{"compound": "amorphous InGaZnO4 of low density (4.75 g/cm³)", "system": "Ga atom (with a share of the trapped electrons; neighbours O at 1.85, 1.88 and 2.02 Å; nearest metal In at 2.88 Å; 1.4 Å from the defect) at an O vacancy (charge 0; the missing O was bonded to 2 In and 1 Ga; nearest metals Ga at 1.4 Å, In at 1.7 Å, In at 2.3 Å, Ga at 3.3 Å and Zn at 3.8 Å)", "method": "HSE06 ΔSCF on r2SCAN geometries", "remark": "not checked against measurements; a learned potential made the glass", "core-level Ga 2p binding-energy shift (relative to its element's mean in the defect-free film) [eV]": -0.29}
{"compound": "amorphous Ga2O3 (a-Ga2O3)", "system": "Ga atom (with a share of the trapped electrons; neighbours O at 1.86, 1.90 and 1.98 Å; nearest metal Ga at 2.40 Å; 2.73 Å from the defect) at interstitial H (charge -1; as a hydroxyl; nearest metals Ga at 2.5 Å, Ga at 2.5 Å, Ga at 2.6 Å, Ga at 2.7 Å and Ga at 2.7 Å)", "method": "r2SCAN ΔSCF", "remark": "not checked against measurements; a learned potential made the glass; metals trap two of the electrons, and in HSE06 such forms are almost never as stable as charge +1; includes a lasting rearrangement of the glass; without the cell's charged background, about 0.2 eV higher per unit of positive charge", "core-level Ga 2p binding-energy shift (relative to its element's mean in the defect-free film) [eV]": -0.39}